Calculations on In$_{2}$Te$_{2}$Se (Cc) with r2SCAN+rVV10 yield a root mean square displacement (RMSD) of Se along the crystallographic a axis at 298 K of 0.144 Å, an rms vibrational amplitude of Se in the b direction at 298 K of 0.148 Å and an rms displacement of Se along c at 298 K of 0.181 Å.